β-Sn3N4 (P63/m), (0001) surface, 8.6 Å film by DFT-PBEsol → EA 5.75 eV